DFT results

At the MACE-MPA-0+D3(BJ) (machine-learned potential) level, Sb$_2$Se$_2$Te (R-3m) (+1% [11-20] uniaxial strain) shows a strain energy per atom of 0.328 meV per atom and a σ (uniaxial, tension positive) of 0.377 GPa.
At the PET-OMat-S (machine-learned potential) level, NiIn$_5$ (I4/mcm) (biaxially strained by -0.75% in the (001) plane) shows a V/N of 23 Å3/atom.
According to TASK, MnNiV$_2$O$_7$ (C2) (-4.5% [001] uniaxial strain) (remark: not the ground state) has a highest spin moment of any atom of 4.534 μ_B.
At the PBEsol+DMFT level, CoPd (R-3m) (pressure: 9 GPa) shows a largest lasting magnetic moment of any d shell in the paramagnetic regime of 1.820 μ_B and a largest equal-time local magnetic moment of any d shell of 1.940 μ_B.
At the HSE06 level, TaNb3B4 (Pm-3m) (-0.8% uniaxial strain along [110]) shows a theoretical band gap of 0.0 eV.
At the TASK level, ZrS$_2$I$_2$ (P-1) shows a theoretical band gap of 1.9 eV.
At the HSE06+D3 level, C$_7$H$_9$N (C2/c) (pressure: 6 GPa) shows a cell length a of 11.65 angstrom, a unit-cell parameter b of 5.845 angstrom, a lattice parameter c of 8.459 angstrom, a ρ$_{calc}$ of 1.516 g/cm^3, an average nearest-neighbor distance of 1.133 angstrom and a minimum distance from N to its nearest neighbors of 1.325 angstrom.
At the r²SCAN+D3(BJ) level, C$_8$H$_{12}$N$_4$ (P-1) (pressure: 2 GPa) (remark: without LO-TO splitting) shows a highest optical phonon frequency at Γ of 3193 1/cm.
According to HSE06, MoIr$_3$Si$_5$ (P3m1) has an average DOS within approximately ±0.2 eV of the Fermi level of 0.100 states/eV per atom, an isotropic shear modulus μ (Hill approximation) of 65.52 GPa, an E$_{VRH}$ of 178.8 GPa, an elastic constant C$_{11}$ of 321.4 GPa, an elastic constant C$_{12}$ of 183.0 GPa and an elastic constant C$_{13}$ of 151.9 GPa.
According to PBEsol, MgLaCu$_2$ (Fm-3m) has a V/N of 20 Å3/atom.
At the PET-OMat-S (machine-learned potential) level, LaYAl$_2$O$_6$ (Imm2) (+1.6% [100] uniaxial strain) shows a V/N of 11 Å3/atom.
At the PBEsol level, Cr$_5$Ge$_3$C (P6$_3$/mcm) shows a formation energy per atom of -0.1 eV atom⁻¹.
According to HSE06+D3, C$_6$H$_{14}$N$_4$O$_6$ (P2$_1$/c) (biaxially strained by +3% in the (100) plane) has a first-shell C bond distance (max.) of 1.339 angstrom and an out-of-plane strain normal to (100) of -3.661 %.
According to HSE06, Ti$_5$MoRu$_4$ (P4/mmm) has a theoretical band gap of 0.0 eV.
At the PET-OMat-S (machine-learned potential) level, Ca2Zn2GeSn (P-6m2) shows a formation energy per atom of -0.5 eV atom⁻¹.
According to r2SCAN, YAgMo2O8 (P-3m1) has a formation energy per atom of -2.3 eV atom⁻¹.
At the r²SCAN+D3(BJ) level, CH$_8$N$_4$O$_4$S (P-1) (pressure: 1 GPa) shows a theoretical band gap of 5.9 eV.
According to PBEsol, RuFe$_2$ZnC (P4/mmm) (pressure: 5 GPa) has a V/N of 11 Å3/atom.
According to PBEsol+D3, In6AlSb7 (R3m) (-1% uniaxial strain along [0001]) has a V/N of 34 Å3/atom.
According to PET-MAD-S 1.6 (machine-learned potential), Zn$_2$BeCd$_3$Se$_6$ (P3m1) has a lowest optical-branch frequency at the BZ center (negative for an imaginary mode) of 23.24 1/cm.
According to rMGGAC, ZrSeTe (I2$_1$2$_1$2$_1$) has a theoretical band gap of 1.6 eV.
At the HISS level, Fe$_4$PdPtB$_4$ (P4/m) (opposite spins on successive (001) layers) shows a theoretical band gap of 0.0 eV.
According to SevenNet-l3i5 (machine-learned potential), Ba$_2$Cu$_2$Cd$_2$Te$_5$ (P1) (P1 ordered phase, 59% dissimilar pairs) has an isotropic shear modulus μ (Hill approximation) of 10.76 GPa, an E$_{VRH}$ of 28.81 GPa, a highest phonon frequency at q = 0 for the cell used in the calculation of 153.8 1/cm, an energy relative to the C2/m ordering of 14.88 meV per atom, a Voigt-Reuss-Hill Poisson ratio ν$_{VRH}$ of 0.339 and an aggregate compressional wave velocity V$_P$ of 2.745 km/s.
According to PBEsol, PbZn$_7$O$_8$ (P3m1) (biaxially strained by +4.5% in the (0001) plane) has a directional harmonic mean hole mass ⟨1/m$_h$*⟩⁻¹ of 1.321 m_e, a strain energy per atom of 27.29 meV per atom and a mean biaxial stress (tension positive) of 7.506 GPa.